Simulation summary

- ZnTa2O6 [P42/mnm], Mo substituting for Zn, 1 in 4: PBEsol+DMFT maximum PM-phase persistent d-shell moment 1.888 μ_B, largest equal-time local magnetic moment of any d shell 2.210 μ_B
- ScFeIrRh [F-43m], (110) surface, 4.4 Å film: PBEsol+DMFT maximum PM-phase persistent d-shell moment 2.615 μ_B, largest equal-time local magnetic moment of any d shell 2.834 μ_B
- MoCoNi2 [Cmcm], (001) surface, 4.1 Å film: PBEsol+DMFT maximum PM-phase persistent d-shell moment 0.215 μ_B, largest equal-time local magnetic moment of any d shell 1.829 μ_B, quasiparticle mass renormalization 1.385
- NiZrGe half-Heusler: PBEsol+DMFT maximum PM-phase persistent d-shell moment 0.020 μ_B, largest equal-time local magnetic moment of any d shell 1.015 μ_B
- rock-salt CrN [Fm-3m], Hf substituting for Cr, 6.25% Hf: PBEsol+DMFT (remark: not the ground state) maximum PM-phase persistent d-shell moment 2.679 μ_B, largest equal-time local magnetic moment of any d shell 2.936 μ_B
- manganese vanadium sulfide Mn2VS4 [C2/m]: PBEsol+DMFT maximum PM-phase persistent d-shell moment 4.119 μ_B, largest equal-time local magnetic moment of any d shell 4.218 μ_B
- tau-manganese aluminum [P4/mmm], substitutional Zr on the Al site, 1/16 substitution: PBEsol+DMFT maximum PM-phase persistent d-shell moment 2.545 μ_B, largest equal-time local magnetic moment of any d shell 2.951 μ_B
- tungsten molybdenum chromium nitride W2MoCrN4 [P-62m]: PBEsol+DMFT maximum PM-phase persistent d-shell moment 0.714 μ_B, largest equal-time local magnetic moment of any d shell 2.035 μ_B, quasiparticle mass renormalization 1.353
- barium indium chromium fluoride BaInCrF6 [P3m1], substitutional Zn on the In site, 1/6 substitution: PBEsol+DMFT maximum PM-phase persistent d-shell moment 2.932 μ_B, largest equal-time local magnetic moment of any d shell 3.012 μ_B
- nickel arsenic sulfide [Pca21]: PBEsol+DMFT maximum PM-phase persistent d-shell moment 0.146 μ_B, largest equal-time local magnetic moment of any d shell 1.061 μ_B, quasiparticle mass renormalization 1.275
- MnBiSe2I [C2/m], Sb substituting for Bi, 1 in 6: PBEsol+DMFT (remark: not the ground state) maximum PM-phase persistent d-shell moment 4.842 μ_B, largest equal-time local magnetic moment of any d shell 4.858 μ_B
- La2ZnRhO6 [P21/c]: PBEsol+DMFT maximum PM-phase persistent d-shell moment 0.784 μ_B, largest equal-time local magnetic moment of any d shell 1.405 μ_B